1. cubic MnCoRhAl in F-43m: r²SCAN CIE L* 79, CIELAB red-green coordinate a* -1, CIE b* 3, C* value in CIELAB color space 3
2. triclinic C16H20Cl2CuN4O10 in P-1: HSE06 maximum absolute local magnetic moment on Cu (atomic-sphere integration) 0.73 μB
3. monoclinic Sc6CSe3S2 in C2/m: r²SCAN S 3p orbital occupancy per atom 4.8, occupied S 3p band center relative to the Fermi level -5.56 eV
4. hexagonal Cs3Mo2O7Br in P63/mmc: r²SCAN first-neighbor distance r(Mo–O) 1.74 Å, first-neighbor distance r(Cs–O) 3.14 Å, first-neighbor distance r(Cs–Br) 3.46 Å
5. triclinic Ta2Nb6Mo in P-1: r²SCAN Vzz at the Ta nucleus 3.04 ×10²¹ V/m², Ta quadrupolar asymmetry parameter ηQ 0.68, absolute value of eQV_zz/h at the tantalum nucleus 233 MHz, maximum tantalum nuclear quadrupole resonance (NQR) frequency 47.5 MHz, Vzz at the Mo nucleus -2.36 ×10²¹ V/m², Mo quadrupolar asymmetry parameter ηQ 0.73
6. orthorhombic SrNiAl4 in Pmma: r²SCAN shear modulus 49.8 GPa, elastic modulus (E) 116 GPa, Poisson's ratio σ 0.17, calculated density 3.69 g/cm3, bulk modulus 53.0 GPa, universal anisotropy factor AU 1.1
7. Ta3NbMn4 in Pmmm: r²SCAN interband imaginary permittivity ε″ at 3 eV 29, interband imaginary permittivity ε″ at 5 eV 16
8. orthorhombic Ti3PO in Cmcm: r²SCAN Vzz at the P nucleus -1.51 ×10²¹ V/m², P quadrupolar asymmetry parameter ηQ 0.58, Vzz at the O nucleus 2.91 ×10²¹ V/m², O quadrupolar asymmetry parameter ηQ 0.13, absolute value of eQV_zz/h at the oxygen nucleus 1.80 MHz, maximum oxygen nuclear quadrupole resonance (NQR) frequency 0.539 MHz